Task: estimate the N12 result for a Ga substitutional on Zn (GaZn) in La₃Pt₄Zn₄ (space group #12) (1 of 12 replaced) (remark: doubtful: it includes the strain energy of another functional's geometry).
Answer: substitution energy -0.56 eV

Q: What does OFR2 give for a Ge substitutional on In (GeIn) (next to 2 N) in In₄N₃As (space group #25) (1 of 16 replaced) (remark: doubtful: it includes the strain energy of another functional's geometry)?
A: The substitution energy is 0.44 eV.

Q: What does r²SCAN+rVV10 give for an Ir substitutional on Rh (IrRh) in KRhTe₂ (space group #164) (1 of 9 replaced) (remark: doubtful: it includes the strain energy of another functional's geometry)?
A: The substitution energy is 0.43 eV.

Task: estimate the MACE-MPA-0 (machine-learned potential) result for As substituting for Si in SrPt2CuSi2 (space group P-3m1) (1 in 8).
Answer: substitution energy 0.38 eV

Task: estimate the PBEsol result for Sn substituting for In (4-fold site) in Pd3In7 (space group Im-3m) (1 in 28) (remark: doubtful).
Answer: substitution energy 0.12 eV

Task: estimate the r²SCAN+SOC result for Li substituting for Au in CaAuGa6 (space group P4/mmm) (1 in 4) (remark: doubtful: it includes the strain energy of another functional's geometry).
Answer: substitution energy 0.74 eV

Task: estimate the r2SCAN result for F substituting for S in rock-salt ScS (space group Fm-3m) (1 in 16) (remark: doubtful).
Answer: substitution energy -0.36 eV

Task: estimate the HSE06 result for Ag substituting for In in MgLa3Pt2AuIn2 (space group Amm2) (1 in 8).
Answer: substitution energy 0.61 eV

Task: estimate the vdW-DF-C09 result for a C substitutional on N (CN) (next to 6 Ta) in Ta₂MoN₃ (space group #187) (1 of 12 replaced) (remark: doubtful: it includes the strain energy of another functional's geometry).
Answer: substitution energy 1.49 eV

Q: What does r²SCAN+rVV10 give for a Mn substitutional on Ni (MnNi) in BiNiF₆ (space group #148) (1 of 4 replaced)?
A: The substitution energy is -4.30 eV.

Q: What does PBEsol give for In substituting for Si in TiNb2Si2 (space group P4/mbm) (1 in 12)?
A: The substitution energy is 2.74 eV.

Q: What does r²SCAN+D3(BJ)-ATM+SOC give for a C substitutional on P (CP) (site 1 of 4) in ordered InP₀.₅As₀.₅ (space group #160) (1 of 12 replaced) (remark: doubtful: it includes the strain energy of another functional's geometry)?
A: The substitution energy is 3.44 eV.

Q: What does HSE06 give for Mg substituting for Sc (12-fold site) in Sc5Pd4Si6 (space group C2/m) (1 in 10)?
A: The substitution energy is 1.87 eV.

Task: estimate the PBEsol result for a F substitutional on C (FC) in cubic zirconium carbide (1 of 16 replaced).
Answer: substitution energy -3.52 eV

Task: estimate the SevenNet-0 (machine-learned potential) result for Al substituting for Pt (site 2 of 2) in FePt3 (space group P4/mmm) (1 in 24).
Answer: substitution energy -2.06 eV

Task: estimate the r2SCAN result for Ca substituting for Mg in MgMoN2 (space group P63/mmc) (1 in 8) (remark: doubtful).
Answer: substitution energy 0.43 eV

Q: What does r2SCAN give for a Cs substitutional on Ba (CsBa) (next to 8 Ba, 4 Ca and 2 Sr) in ordered Ba₀.₅Sr₀.₂₅Ca₀.₂₅ (space group #99) (1 of 16 replaced)?
A: The substitution energy is 0.74 eV.

Q: What does PBEsol give for an In substitutional on Ge (InGe) (site 4 of 6) in SnGe₁₁ (space group #5) (1 of 22 replaced)?
A: The substitution energy is 0.54 eV.

Q: What does LDA give for a Hf substitutional on Ta (HfTa) (site 2 of 2) in TaSi₂C₃ (space group #8) (1 of 6 replaced) (remark: doubtful: it includes the strain energy of another functional's geometry)?
A: The substitution energy is -0.75 eV.

Q: What does PBEsol+D3(BJ) give for Ag substituting for Au in AuGeAs2 (space group I-42d) (1 in 8) (remark: doubtful: it includes the strain energy of another functional's geometry)?
A: The substitution energy is 0.29 eV.

Q: What does PBEsol give for a Pt substitutional on Rh (PtRh) (site 1 of 3) in Sc₂Ir₃Rh₃B₄ (space group #10) (1 of 6 replaced)?
A: The substitution energy is 0.14 eV.

Task: estimate the HSE06 result for a Zr substitutional on Sc (ZrSc) in NaScP₂S₆ (space group #43) (1 of 4 replaced) (remark: doubtful: it includes the strain energy of another functional's geometry).
Answer: substitution energy 1.63 eV

Q: What does HSE06 give for a Ga substitutional on Hg (GaHg) in Mg₃Cd₂HgS₆ (space group #156) (1 of 4 replaced) (remark: doubtful: it includes the strain energy of another functional's geometry)?
A: The substitution energy is -0.15 eV.

Task: estimate the r²SCAN+SOC result for Ga substituting for B in W2B (space group I4/mcm) (1 in 8).
Answer: substitution energy 2.35 eV

Q: What does HSE06 give for a Mo substitutional on Hf (MoHf) in orthorhombic-II hafnium oxide (1 of 8 replaced)?
A: The substitution energy is 5.98 eV.

Task: estimate the PET-OMat-S (machine-learned potential) result for Mg substituting for Ti in B11 TiAg (space group P4/nmm) (1 in 16).
Answer: substitution energy 0.61 eV

Q: What does PBEsol give for a Ga substitutional on Pt (GaPt) (next to 4 Mo and 8 W) in ordered W₁.₅Mo₁.₅Pt (space group #99) (1 of 8 replaced)?
A: The substitution energy is 0.46 eV.

Q: What does HSE06 give for a Ga substitutional on Ge (GaGe) in Mg₂GeO₄ (magnesium orthogermanate) (space group #227) (1 of 8 replaced) (remark: doubtful: it includes the strain energy of another functional's geometry)?
A: The substitution energy is 3.08 eV.

Q: What does PBEsol give for a Ru substitutional on Rh (RuRh) in RhPtGe₂ (space group #31) (1 of 8 replaced)?
A: The substitution energy is 0.72 eV.

Task: estimate the PBEsol result for a Br substitutional on Te (BrTe) in MgPd₇Te₂ (space group #69) (1 of 6 replaced).
Answer: substitution energy 1.26 eV

Task: estimate the PET-OMat-S (machine-learned potential) result for a Zn substitutional on In (ZnIn) (4-fold site) in indium monotelluride-I (1 of 16 replaced).
Answer: substitution energy 0.27 eV

Q: What does r²SCAN+SOC give for a W substitutional on Hf (WHf) in Hf₂InN (space group #194) (1 of 16 replaced) (remark: doubtful: it includes the strain energy of another functional's geometry)?
A: The substitution energy is 2.86 eV.